DFT results

Calculations on Al1 C1 N1 Si1 (P3m1, no. 156) with r²SCAN yield a largest shear thickness coupling k2 of 2.4 %, a largest clamped film e31f of 0.60 C/m² and a largest harvesting figure of 4.4 GPa.

With r²SCAN, we obtain for MgGeN2 (I-42d) a largest shear thickness coupling k2 of 4.5 %, a largest clamped film e31f of 0.90 C/m² and a largest harvesting figure of 9.5 GPa.

With r2SCAN+U and HSE06, we obtain for Fe1 Mg1 O6 Te1 (P312, no. 149) a largest shear thickness coupling k2 of 2.2 %, a largest clamped film e31f of 0.68 C/m² and a largest harvesting figure of 3.5 GPa.

With r2SCAN and HSE06, we obtain for alpha-NaCuPO4 a largest shear thickness coupling k2 of 0.4 %, a largest clamped film e31f of 0.14 C/m² and a largest harvesting figure of 0.28 GPa.

With r2SCAN+U and HSE06, we obtain for O9 Sc2 Ti4 (Cc, no. 9) a largest shear thickness coupling k2 of 1.1 %, a largest clamped film e31f of 0.42 C/m² and a largest harvesting figure of 1.1 GPa.

Calculations on Cu1 Ga1 Te4 Zn2 (I-42m, no. 121) with r2SCAN+rVV10 and r2SCAN yield a largest shear thickness coupling k2 of 0.1 %, a largest clamped film e31f of 0.07 C/m² and a largest harvesting figure of 0 GPa.

With r2SCAN+U and HSE06, we obtain for AlVAsO6 (P42nm) a largest shear thickness coupling k2 of 0.3 %, a largest clamped film e31f of 0.44 C/m² and a largest harvesting figure of 1.1 GPa.

Calculations on Mo1 S3 Se1 W1 (P-6m2, no. 187) with r2SCAN+rVV10 and r2SCAN yield a largest shear thickness coupling k2 of 0.1 %, a largest clamped film e31f of 0.11 C/m² and a largest harvesting figure of 0.09 GPa.

Calculations on Ge4 Mg1 Mn2 O12 (C2, no. 5) with r2SCAN+U and HSE06 yield a largest shear thickness coupling k2 of 2.1 %, a largest clamped film e31f of 0.51 C/m² and a largest harvesting figure of 2.6 GPa.

Calculations on BaSrMnO4 (I4mm) with r2SCAN+U and HSE06 yield a largest shear thickness coupling k2 of 0.8 %, a largest clamped film e31f of 0.26 C/m² and a largest harvesting figure of 0.39 GPa.

With r2SCAN+U and HSE06, we obtain for Ba2VOF6 (Cc) a largest shear thickness coupling k2 of 4.0 %, a largest clamped film e31f of 0.38 C/m² and a largest harvesting figure of 1.6 GPa.

Calculations on Cu1 Sc5 Se8 (F-43m, no. 216) with r²SCAN yield a largest shear thickness coupling k2 of 0.0 %, a largest clamped film e31f of 0.04 C/m² and a largest harvesting figure of 0.01 GPa.

With r2SCAN+rVV10 and r2SCAN, we obtain for Ba1 Ga1 Sb1 (P3m1, no. 156) a largest shear thickness coupling k2 of 3.7 %, a largest clamped film e31f of 0.76 C/m² and a largest harvesting figure of 2.1 GPa.

Calculations on chromium orthoniobate (I4_1md, no. 109) with r2SCAN+U and HSE06 yield a largest shear thickness coupling k2 of 3.0 %, a largest clamped film e31f of 1.43 C/m² and a largest harvesting figure of 4.6 GPa.

Calculations on SrRhTeO6 (P312) with r2SCAN and HSE06 yield a largest shear thickness coupling k2 of 0.7 %, a largest clamped film e31f of 0.28 C/m² and a largest harvesting figure of 0.78 GPa.

Calculations on copper bismuthate (I4cm, no. 108) with r2SCAN and HSE06 yield a largest shear thickness coupling k2 of 9.1 %, a largest clamped film e31f of 0.83 C/m² and a largest harvesting figure of 5.2 GPa.

Calculations on ZnNi2WO6 (R3) with r2SCAN+U and HSE06 yield a largest shear thickness coupling k2 of 33.7 %, a largest clamped film e31f of 2.08 C/m² and a largest harvesting figure of 22.2 GPa.

With r2SCAN+rVV10 and r2SCAN, we obtain for In1 La3 Se6 (Cmc2_1, no. 36) a largest shear thickness coupling k2 of 0.1 %, a largest clamped film e31f of 0.09 C/m² and a largest harvesting figure of 0.06 GPa.

With r2SCAN+rVV10 and r2SCAN, we obtain for HgCd2Se2S (Cmc21) a largest shear thickness coupling k2 of 5.2 %, a largest clamped film e31f of 0.53 C/m² and a largest harvesting figure of 2.4 GPa.

With r2SCAN+U and HSE06, we obtain for Sr2CoSi2O7 (P-421m) a largest shear thickness coupling k2 of 0.1 %, a largest clamped film e31f of 0.10 C/m² and a largest harvesting figure of 0.16 GPa.

Calculations on tolovkite (IrSbS) with r²SCAN yield a largest shear thickness coupling k2 of 0.0 %, a largest clamped film e31f of 0.05 C/m² and a largest harvesting figure of 0 GPa.

Calculations on Cd1 Mg1 Te2 (P-4m2, no. 115) with r2SCAN+rVV10 and r2SCAN yield a largest shear thickness coupling k2 of 1.1 %, a largest clamped film e31f of 0.14 C/m² and a largest harvesting figure of 0.2 GPa.

Calculations on zinc-blende cadmium(II) selenide (F-43m, no. 216) with r2SCAN+rVV10 and r2SCAN yield a largest shear thickness coupling k2 of 2.4 %, a largest clamped film e31f of 0.24 C/m² and a largest harvesting figure of 0.7 GPa.

Calculations on VIrSn (F-43m) with r²SCAN yield a largest shear thickness coupling k2 of 15.4 %, a largest clamped film e31f of 2.62 C/m² and a largest harvesting figure of 16.4 GPa.

With r²SCAN, we obtain for Ba2 N8 Si5 (Pmn2_1, no. 31) a largest shear thickness coupling k2 of 0.3 %, a largest clamped film e31f of 0.24 C/m² and a largest harvesting figure of 0.5 GPa.

Calculations on GaTe (R3m) with r2SCAN+rVV10 and r2SCAN yield a largest shear thickness coupling k2 of 0.5 %, a largest clamped film e31f of 0.14 C/m² and a largest harvesting figure of 0.2 GPa.

Calculations on Cd4 S2 Se1 Te1 (I-42m, no. 121) with r2SCAN+rVV10 and r2SCAN yield a largest shear thickness coupling k2 of 2.7 %, a largest clamped film e31f of 0.26 C/m² and a largest harvesting figure of 0.8 GPa.

With r2SCAN+U and HSE06, we obtain for Mg1 Mn2 O12 Si4 (C2, no. 5) a largest shear thickness coupling k2 of 1.0 %, a largest clamped film e31f of 0.34 C/m² and a largest harvesting figure of 1.7 GPa.

With r2SCAN+rVV10 and r2SCAN, we obtain for Bi2 Ca4 Te1 (I-42d, no. 122) a largest shear thickness coupling k2 of 1.5 %, a largest clamped film e31f of 0.30 C/m² and a largest harvesting figure of 0.53 GPa.

With r²SCAN, we obtain for MgZrPt2Sb2 (I-42d) a largest shear thickness coupling k2 of 0.4 %, a largest clamped film e31f of 0.29 C/m² and a largest harvesting figure of 0.4 GPa.

Calculations on F6 Mg1 Mn1 V1 (P4_2nm, no. 102) with r2SCAN+U and HSE06 yield a largest shear thickness coupling k2 of 0.1 %, a largest clamped film e31f of 0.07 C/m² and a largest harvesting figure of 0.11 GPa.

Calculations on In1 Pt2 Sb1 Ti2 (I-42d, no. 122) with r²SCAN yield a largest shear thickness coupling k2 of 1.8 %, a largest clamped film e31f of 0.58 C/m² and a largest harvesting figure of 1.5 GPa.